| crystal | case | functional | remark | ground-state N partial charge from intrinsic atomic orbitals [e] |
|---|---|---|---|---|
| Si3N4 on the polar planes of Al0.25Ga0.75N | N atom (bonded to 1 H at 1.03 Å, 2 Si at 1.84 to 2.10 Å and 1 Ga at 2.03 Å; 3.4 Å from the defect's centre; 1.3 Å into the amorphous Si3N4 from the interface at the metal face (0001) of Al0.25Ga0.75N) at a Ga dangling bond (backed by three N) (charge -1; 0.5 Å into the Al0.25Ga0.75N from the interface at the metal face (0001) of Al0.25Ga0.75N) in a stack | HSE06 hybrid DFT | one small model of the interface; the defect has rebonded away from its first site | -0.86 |